Simulation summary

| Crystal | Space group | Case | Functional | Remark | Result |
|---|---|---|---|---|---|
| YPtGa<sub>3</sub> | I-4m2 | Zn<sub>Ga</sub> defect (5-fold site), site fraction 1/15 | DFT-r2SCAN | - | density of states within about 0.4 eV of the Fermi energy 0.396 states/eV per atom |
| InGaBAs<sub>3</sub> | P3m1 | Se<sub>As</sub> defect (next to 3 B and 1 Ga), site fraction 1/12 | DFT-PBE | doubtful | density of states within about 0.4 eV of the Fermi energy 0.159 states/eV per atom |
| YCI | - | isolated sheet | DFT-r2SCAN | - | density of states within about 0.4 eV of the Fermi energy 0.239 states/eV per atom |
| Pt3PdSi4 | Pm | Au substituting for Pt (site 2 of 3), 1 in 12 | vdW-DF | - | density of states within about 0.4 eV of the Fermi energy 0.266 states/eV per atom |
| Ba<sub>2</sub>TiRuO<sub>6</sub> | P4/mmm | H<sub>O</sub> defect (next to 1 Ru and 1 Ti), doped with 16.7% hydrogen | LDA (VWN) | - | density of states within about 0.4 eV of the Fermi energy 0.299 states/eV per atom; total magnetization of the cell 0.000 Bohr magnetons; maximum site-projected spin moment 0.000 Bohr magnetons |
| InGa<sub>2</sub>N<sub>2</sub>Sb | Cm | - | DFT-PBEsol | - | density of states within about 0.4 eV of the Fermi energy 0.197 states/eV per atom |
| B1 zirconium nitride | - | - | DFT (LDA) | - | density of states within about 0.4 eV of the Fermi energy 0.309 states/eV per atom |
| Ga2AlN2As | P3m1 | Mg substituting for Al, 1 in 4 | DFT-PBEsol | - | density of states within about 0.4 eV of the Fermi energy 0.098 states/eV per atom |
| Ag<sub>2</sub>Li<sub>4</sub>BiSb | P4/nmm | - | DFT-PBEsol | doubtful | density of states within about 0.4 eV of the Fermi energy 0.173 states/eV per atom |
| VW<sub>2</sub>Ge<sub>3</sub>Si<sub>3</sub> | Cm | - | r2SCAN+SOC | - | density of states within about 0.4 eV of the Fermi energy 0.274 states/eV per atom |
| HfTaCN | R3m | neutral V<sub>N</sub> defect, 28 atoms per supercell | DFT-r2SCAN | - | density of states within about 0.4 eV of the Fermi energy 0.305 states/eV per atom |
| Hf3As2 | C2/m | - | DFT-PBE | - | density of states within about 0.4 eV of the Fermi energy 0.572 states/eV per atom |
| Pt3SSe3Te2 | P3m1 | neutral Pt vacancy (next to 6 Se), 36-atom cell | DFT (LDA) | - | density of states within about 0.4 eV of the Fermi energy 0.388 states/eV per atom |
| Pd<sub>6</sub>Si<sub>2</sub>Ge | P-6 | - | DFT-r2SCAN | - | density of states within about 0.4 eV of the Fermi energy 0.213 states/eV per atom |
| milotaite (PdSbSe) | - | - | DFT-PBE | - | density of states within about 0.4 eV of the Fermi energy 0.418 states/eV per atom |
| delta-MoN | P63mc | - | DFT (LDA) | - | density of states within about 0.4 eV of the Fermi energy 0.387 states/eV per atom |
| HfTi<sub>3</sub>N<sub>4</sub> | Cmmm | - | DFT-PBE | - | density of states within about 0.4 eV of the Fermi energy 0.410 states/eV per atom |
| Ta3Mn3Sb2 | Pmm2 | - | DFT-PBE | - | density of states within about 0.4 eV of the Fermi energy 0.760 states/eV per atom; spin polarization P close to the Fermi level 16.12 %; maximum site-projected spin moment 2.375 Bohr magnetons |
| TaSiC2 | P63mc | - | LAK | - | density of states within about 0.4 eV of the Fermi energy 0.300 states/eV per atom |
| Zr2IrPdNi4Si8 | Pm | - | DFT-PBE | - | density of states within about 0.4 eV of the Fermi energy 0.346 states/eV per atom |
| Hf2SSe2Te | P3m1 | Br substituting for Te, 25% Br | PBE+D3(BJ) | doubtful | density of states within about 0.4 eV of the Fermi energy 0.216 states/eV per atom |
| Ti2IrNiSi2 | P21/m | - | DFT-PBEsol | - | density of states within about 0.4 eV of the Fermi energy 0.677 states/eV per atom |
| TaCd<sub>3</sub> | P4/mmm | W<sub>Ta</sub> defect, +0.5% biaxial strain in the (001) plane, 1/8 doping | DFT-PBEsol | - | density of states within about 0.4 eV of the Fermi energy 0.365 states/eV per atom |
| RuPt | P-6m2 | - | DFT (LDA) | - | density of states within about 0.4 eV of the Fermi energy 1.411 states/eV per atom |
| Rb<sub>2</sub>WCl<sub>6</sub> | Fm-3m | - | DFT (LDA) | doubtful | density of states within about 0.4 eV of the Fermi energy 0.787 states/eV per atom |
| Mg2ScTa | Pmm2 | Nb substituting for Ta, 25% Nb | DFT-PBE | - | density of states within about 0.4 eV of the Fermi energy 0.899 states/eV per atom |
| MnCoGe<sub>2</sub> | P6/mmm | - | WC | - | density of states within about 0.4 eV of the Fermi energy 0.672 states/eV per atom; spin polarization P close to the Fermi level 13.37 %; maximum site-projected spin moment 1.699 Bohr magnetons |
| Ru<sub>2</sub>TaNbO<sub>8</sub> | Immm | - | WC | - | density of states within about 0.4 eV of the Fermi energy 0.643 states/eV per atom |
| rock-salt YSb | Fm-3m | neutral Y vacancy, 32-atom cell | DFT-PBEsol | - | density of states within about 0.4 eV of the Fermi energy 0.294 states/eV per atom |
| CoCu | P4/mmm | - | WC | - | density of states within about 0.4 eV of the Fermi energy 1.040 states/eV per atom; spin polarization P close to the Fermi level -68.23 %; maximum site-projected spin moment 1.621 Bohr magnetons |
| SnSiGe<sub>2</sub> | P3m1 | - | DFT-PBEsol | - | density of states within about 0.4 eV of the Fermi energy 0.119 states/eV per atom |
| calcite-type titanium borate | R-3c | - | SCAN | doubtful | density of states within about 0.4 eV of the Fermi energy 0.473 states/eV per atom; spin polarization P close to the Fermi level 100 % |